Calculated properties

HSE06-D3(BJ)//r²SCAN+rVV10 with a ωB97M-V cluster correction run on amorphous-phase SiO2, θ(F) = 4.1 nm⁻², etch step (*O)SiF3 + CF3(g) → *O• + SiF3(CF3)(g) (CF3• breaking the last Si-O back bond, from the Si side; once the site has reacted with 2 HF), at a site where one Si atom starts bonded to F at 1.56, F at 1.57, F at 1.57, O at 1.60 Å, 1.45 nm² cell (remark: r2SCAN+rVV10 missed its lab check on barriers; a lower path may exist; one patch of a glass that a learned potential made; one site of one small amorphous model; semilocal DFT tends to lower or remove radicals' barriers; the surface is metastable, as it has a lower form) finished: activation barrier relative to the adsorbed state = 3.42 eV, transition-state energy relative to the separated reactants = 3.28 eV
HSE06-D3(BJ)//r²SCAN+rVV10 run on 4H-SiC(0001), with one H on each top Si atom, reaction Si-H* + ZnEt2 → Si-ZnEt* + C2H6 (ligand exchange on a hydrogen-ended surface), 0.98 nm² cell (remark: not checked against measurements; on the hexagonally stacked one of this polytype's two terraces) finished: energy barrier relative to the adsorbed reactants = 1.75 eV, transition-state energy relative to the separated reactants = 1.20 eV, reverse activation barrier Ea,r with respect to the adsorbed products = 2.46 eV, overall barrier Eb (biggest climb from any state to a downstream state, up to and including desorption) = 1.75 eV
RPBE//r²SCAN+rVV10 run on H-covered Ge(110), reaction GeH3SiH3(g) + H* → SiH3* + GeH4(g) (exchange with a surface group; the two bonds swap partners) at a surface Ge atom, 1.36 nm² cell (remark: not checked against measurements) finished: activation barrier relative to the adsorbed state = 2.23 eV, transition-state energy relative to the separated reactants = 2.38 eV, Eb,rev referenced to the adsorbed products = 2.23 eV, max(Ej − Ei) over all states i and later states j of the reaction path, including the desorbed state = 2.38 eV
RPBE//r²SCAN+rVV10 run on β-Si3N4(0001) slab with 6.0 NH2 and 6.0 NH surface sites per nm², reaction B-N-H* + AlCl3 → B-N-AlCl2* + HCl (next cycle's ligand exchange; following N-H* + BCl3 → N-BCl2* + HCl and then N-BCl2* + NH3 → N-BCl(NH2)* + HCl and then N-BCl(NH2)* + NH3 → N-B(NH2)2* + HCl; the grafted B is bonded to one NH of the surface), 1.50 nm² cell (remark: r2SCAN+rVV10 missed its lab check on barriers) finished: energy barrier relative to the adsorbed reactants = 0.54 eV, transition-state energy relative to the separated reactants = -0.34 eV, reverse activation barrier Ea,r with respect to the adsorbed products = 0.05 eV, overall barrier Eb (biggest climb from any state to a downstream state, up to and including desorption) = 0.71 eV
HSE06-D3(BJ)//r²SCAN+rVV10 run on clean (001) surface of anatase TiO2, etch step *TiCl2 + HCl(g) → *TiCl2-Cl + H (on 1 O) (HCl splitting its H-Cl bond; once the site has reacted with 2 HCl), 1.28 nm² cell (remark: not checked against measurements; the reference surface relaxed to a lower form; the surface is metastable, as it has a lower form) finished: activation barrier relative to the adsorbed state = 0.07 eV, transition-state energy relative to the separated reactants = -0.22 eV, reverse activation energy = 0.63 eV, effective activation energy Ea,eff (largest uphill climb from any state to a later one) = 0.07 eV
r²SCAN+rVV10 run on H-covered Si(001)-2×1, reaction SiCl4(g) + H* → SiCl3* + HCl(g) (exchange with a surface group; the two bonds swap partners) at a surface Si atom, 2.36 nm² cell (remark: not checked against measurements) finished: activation barrier relative to the adsorbed state = 2.03 eV, transition-state energy relative to the separated reactants = 1.73 eV, Eb,rev referenced to the adsorbed products = 1.44 eV, max(Ej − Ei) over all states i and later states j of the reaction path, including the desorbed state = 2.03 eV
r²SCAN+rVV10 run on bare InP(110), reaction MeOH → OMe* + H* (dissociative adsorption), 1.47 nm² cell (remark: this method missed its lab check on barriers) finished: activation barrier relative to the adsorbed state = 1.46 eV, transition-state energy relative to the separated reactants = 0.44 eV, reverse activation energy = 0.92 eV
r²SCAN+rVV10 run on (110) face of GaP with no preadsorbed species, etch step *GaBr2 + Br2(g) → *GaBr2-Br + Br (on 1 P), where Br is shared with Ga (Br2 splitting its Br-Br bond; once the site has reacted with 2 Br2), 1.25 nm² cell (remark: not checked against measurements; a barrierless path may exist; a higher saddle may lie on the way; a lower path may exist; the molecule first splits at other atoms; the saddle covers only a later part of the step) finished: activation energy relative to the start of the reaction path = 0.25 eV, transition-state energy relative to the separated reactants = -2.75 eV
r²SCAN+rVV10 run on amorphous hydrogenated silicon with 10 at.% hydrogen content (simulated as H12Si108), reaction Si-H + CH3OH → Si-OCH3 + H2 of one molecule with one Si-H bond, at one 1.5 Å bond picked for a low transition state, with the attacked Si bonded to H at 1.50, Si at 2.35, Si at 2.45 and Si at 2.49 Å, and the leaving H to 1 Si (remark: barely checked against measurements; a learned potential made the glass; other bonds change too; probably about 0.2 eV too low, to judge by coupled cluster on molecules) finished: barrier to reaction from the molecule's energetically most favourable state beside the bond = 1.69 eV
RPBE//r²SCAN+rVV10 run on hydroxylated monoclinic ZrO2(001), with 7.5 bridging OH per nm², reaction O-Zr(C5H5)(NMe2)2* + H2O → O-Zr(C5H5)(NMe2)(OH)* + HNMe2 (co-reactant's ligand exchange; following O-H* + ZrCp(NMe2)3 → O-Zr(C5H5)(NMe2)2* + HNMe2; the grafted Zr is bonded to two O and one OH of the surface), 1.07 nm² cell (remark: r2SCAN+rVV10 missed its lab check on barriers; a higher saddle may lie on the way; the barrier may be largely the molecule's release from another site) finished: energy barrier relative to the adsorbed reactants = 0.88 eV, transition-state energy relative to the separated reactants = 0.69 eV, reverse activation barrier Ea,r with respect to the adsorbed products = 1.31 eV
r²SCAN+rVV10 run on Si40C44H60 model of a-SiC:H at 42 at% H, reaction Si-H + H2S → Si-SH + H2 of one molecule with one Si-H bond, at the bond with the lowest transition state found (remark: barely checked against measurements; the glass is a bond-switching model; probably about 0.2 eV too low, to judge by coupled cluster on molecules) finished: barrier to reaction from the molecule's energetically most favourable state beside the bond = 1.48 eV
rev-vdW-DF2 on r²SCAN+rVV10 geometries run on amorphous Hf2Si2O5N2, reaction Si-N + HCl → Si-Cl + H-N of one molecule with one Si-N bond, at one 1.75 Å bond picked for a low transition state, with the attacked Si bonded to 2 O and 2 N, and the leaving N to 3 Si at angles of 110° and 120° to the bond (remark: barely checked against measurements; a learned potential made the glass; other bonds change too; probably about 0.2 eV too low, to judge by coupled cluster on molecules; the search is unsure in glasses with a metal; includes the molecule's move from another atom, where it may react more easily; the attacked bond doesn't fully break; a higher saddle may lie on the way) finished: barrier to reaction from the molecule's energetically most favourable state beside the bond = 0.42 eV
RPBE//r²SCAN+rVV10 run on H-covered Ge(001)-2×1, reaction GeCl2(g) + H* → GeHCl2* (insertion in a surface bond) at a surface Sn atom next to Ge, 2.56 nm² cell (remark: not checked against measurements) finished: activation barrier relative to the adsorbed state = 0.78 eV, transition-state energy relative to the separated reactants = 0.88 eV, reverse activation energy = 1.26 eV, maximum uphill energy along the reaction pathway, from any state to any later one = 0.88 eV
HSE06-D3(BJ)//r²SCAN+rVV10 run on pristine α-Al2O3(0001), etch step CH3Cl(g) → CH3 (on 1 O) + Cl (on 1 Al), with the surface's O-Al and O-Al formed (CH3Cl breaking its C-Cl bond), 1.37 nm² cell (remark: not checked against measurements) finished: activation barrier relative to the adsorbed state = 1.27 eV, transition-state energy relative to the separated reactants = 0.27 eV, reverse activation energy = 2.20 eV
RPBE//r²SCAN+rVV10 run on hydroxylated bixbyite Y2O3(111), with 3.1 bridging OH per nm², etch step *Y + *OH + HF(g) + HF(g) → *Y-F + HF(g) + H2O(g) (HF turning OH into H2O, with a second HF as the proton's relay), 1.94 nm² cell (remark: not checked against measurements; a barrierless path may exist; a higher saddle may lie on the way; the saddle covers only a later part of the step; the saddle may be that of another motion) finished: activation energy from the initial state = 0.11 eV, transition-state energy relative to the separated reactants = -1.63 eV, largest cumulative energy rise from any state to a later one on the reaction and desorption pathway = 1.05 eV
ωB97M-V//r²SCAN+rVV10 run on hydroxylated β-Ga2O3(010), with 5.8 terminal OH and 5.8 bridging OH per nm², reaction O-H* + GaMe2Cl → O-GaMeCl* + CH4 (first ligand exchange), 1.37 nm² cell (remark: r2SCAN+rVV10 missed its lab check on barriers; a lower path may exist) finished: activation barrier relative to the adsorbed state = 1.49 eV, transition-state energy relative to the separated reactants = -0.13 eV, Eb,rev referenced to the adsorbed products = 1.48 eV